First-principles data

Formula; Space group; Case; Functional; Remark; Result; measured
rock-salt SrO; Fm-3m; -; GGA-PBEsol; -; m_h* (harmonic average over directions) 0.802 mₑ; -
TaNiCuAl; F-43m; -; DFT-LDA; -; "electronic DOS in a window of about ±0.2 eV centered on the Fermi energy 0.472 states/eV per atom; average band velocity magnitude at E_F 4.492 10⁵ m/s"; -
L12 TiAl3; Pm-3m; -0.5% uniaxial strain along [110]; r2SCAN meta-GGA; -; "electronic DOS in a window of about ±0.2 eV centered on the Fermi energy 0.550 states/eV per atom; average band velocity magnitude at E_F 5.413 10⁵ m/s; strain energy per atom 0.248 meV atom⁻¹; axial stress under uniaxial loading (tensile positive) -1.053 GPa"; -
RuNi2Al3; P-3m1; -; r2SCAN meta-GGA; -; "density 6.739 g/cm3; average nearest-neighbor distance ⟨d_NN⟩ 2.504 Å; length of lattice vector a 4.107 Å; lattice parameter c 5.050 Å; average of the 8 shortest interatomic distances from the Ru site 2.529 Å"; -
wurtzite BeSe; P63mc; -; GW (G0W0 from r2SCAN); -; calculated minimum direct band gap 5.524 eV; BeSe (zincblende, F-43m): smallest direct gap = 5.5 eV (direct gap at zone centre)
Cd₂Hg₃S₃Se₂; Imm2; -; r2SCAN meta-GGA; doubtful: the gap is so narrow that the bands may be inverted; m_h* (harmonic average over directions) 0.083 mₑ; -
ZrNiGe; P4/nmm; -; PET-OMat-S (machine-learned potential); -; "shear modulus (VRH average) 76.94 GPa; Young's modulus E in the Hill approximation 196.1 GPa; C11 215.7 GPa; C12 85.03 GPa; C13 116.7 GPa; C33 243.4 GPa"; -
magnesium boronitride (Mg₃BN₃); P4/mmm; -; GGA-PBEsol; -; "C33 271.3 GPa; C44 21.07 GPa; Poisson's ratio (Voigt–Reuss–Hill average) 0.313; polycrystalline longitudinal elastic wave velocity v_l 8.232 km/s; polycrystalline transverse sound velocity 4.298 km/s; elastic Debye temperature θ_D 650.7 K"; -